- Mo8Ba4N17 (space group P312): DFT (PBEsol) volume 16 Å³ per atom